First-principles data

formula  space group  system  method  remark  result
ScGe2Sb3Te8  Cm, monoclinic  isolated sheet, layer count 2  HSE12  -  theoretical band-gap energy 0.00 eV
Nb3ReSe8  Cm, monoclinic  -  r2SCAN+rVV10  -  DOS within ~0.4 eV of EF 0.414 states/eV per atom
Al6C3N2  R-3m, rhombohedral  Mo substituting for Al (next to 3 C), 1 out of 18  PET-OMat-S (machine-learned potential)  -  ΔE_sub 2.07 eV
Ca4Sb2S  I-42d  neutral Ca vacancy, 28-atom cell, from the pure elements  r2SCAN  -  formation energy 3.32 eV
SnTiO3  -  neutral Sn vacancy in a sheet, periodic cell with 30 atoms  PBEsol  doubtful  ionization potential (IP) 5.83 eV
Cu3Sn  P63/mmc  Ir substituting for Sn, 1 in 6  LDA  -  DOS within ~0.4 eV of EF 0.346 states/eV per atom
Sr3ZrFe2O9  P-3m1, trigonal  neutral Sr vacancy (site 1 of 2), 45 atoms per supercell, pure elements as reference  HSE06  doubtful: it includes the strain energy of another functional's geometry  formation energy 9.49 eV
NbRh  -  (101) film, about 11 Å thick  HSEsol  -  DOS within ~0.2 eV of EF 0.513 states/eV per atom
Rh2Ni3(001) surface  Immm, orthorhombic  d_slab = 19.2 Å  SOGGA  -  DOS within ~0.2 eV of EF 1.769 states/eV per atom; spin polarisation of the electronic states near the Fermi level -29.88 %; maximum local spin moment 0.765 μB
Cu3AsS2Se2  Fmm2, orthorhombic  W substituting for As, 1 out of 4  SOGGA  -  DOS within ~0.4 eV of EF 0.280 states/eV per atom
LaNi2Pt2Ga6  Amm2  -  LDA  -  DOS within ~0.4 eV of EF 0.389 states/eV per atom
Ga2S2Te  I41md, tetragonal  As substituting for Ga, 1 out of 12  vdW-DF2  doubtful: it includes the strain energy of another functional's geometry  ΔE_sub 2.40 eV
In6GaAlN8  Cm, monoclinic  neutral In vacancy (site 2 of 6), periodic cell with 32 atoms  r2SCAN  -  avg. 1NN radial relaxation around the defect (+ outward, − inward) 0.175 angstrom; displacement d_max of the most displaced host atom 0.248 angstrom
FeGaGe  Fddd  Al substituting for Ge, 1 in 12  HSE06  -  DOS within ~0.4 eV of EF 0.300 states/eV per atom; spin polarisation of the electronic states near the Fermi level -6.09 %; net μ_spin per cell 21.76 μB; maximum local spin moment 2.341 μB
bcc Fe  Im-3m, cubic  substitutional Ta, x_Ta = 12.5%  OFR2  -  DOS within ~0.4 eV of EF 0.664 states/eV per atom; spin polarisation of the electronic states near the Fermi level 9.37 %; net μ_spin per cell 14.25 μB; maximum local spin moment 2.458 μB
CoIn2  I4/mcm  (101) surface, 6.3 Å film  HSE06  doubtful: the cells may differ in a second way, such as a distortion that only some of them made, so their differences needn't come from the stated change  maximum local spin moment 1.879 μB